DFT results

La2TaN3O (Immm), neutral vacancy on the Ta sublattice, 35-atom cell / optPBE-vdW (remark: doubtful: the moment doesn't fit the electron count, so bands are partly filled on this k-mesh) / net magnetic moment of the simulation cell (spin only) 2.068 μB / largest atomic spin magnetic moment 0.392 μB